{"compound": "fluorinated m-HfO2(-111) at a coverage of 18.3 F atoms nm⁻²", "system": "surface Hf atom (bonded to 4 F and 4 O; 2.2 Å below the adsorbate-free surface's top heavy atom) beside intact adsorbed MoF6, at a coverage of 0.76/nm²", "method": "PBEsol ΔSCF on r2SCAN+rVV10 geometries", "remark": "its lab check passed, but had no case like this; the surface is metastable, as it has a lower form; its calibration, in a metal, may not carry over; a bond of the surface opens; less sure for a transition metal in a compound", "Hf 4f7/2 BE (vs. E_vac of the adsorbate-free surface, one-point calibration to experiment) [eV]": 24.25}